Q: What does r2SCAN give for MgYCuAsP in P3m1 (2 + 2 superlattice)?
A: The formation energy is -1.03 eV per atom.

Task: estimate the r2SCAN result for tetragonal Pd2NiPtSi2 in #115 (1/1 superlattice).
Answer: formation energy -0.67 eV per atom

Task: estimate the MACE-MPA-0 (machine-learned potential) result for monoclinic ScGaNb2O8 in #3 (1/1 superlattice).
Answer: formation energy -2.79 eV per atom

Task: estimate the PBEsol result for orthorhombic Y4GePTe2 in #65.
Answer: formation energy -1.33 eV per atom